First-principles data

CsDyO2 (No. 194)
functional: derived from HSE06 under pressure (with r2SCAN+rVV10's cells and pressures)
remark: 4f levels left out
magnitude of the band gap volume deformation potential (HSE06): 1.11 eV